Calculated properties

## trigonal Ag$_2$Bi$_2$CaSr in P3m1
HSE06+D3 results
magnetic moment per atom: 0.00 μ_B/atom

## monoclinic Cr$_4$K$_2$O$_{13}$ in C2
r²SCAN results
magnetic moment per atom: 0.00 μ_B/atom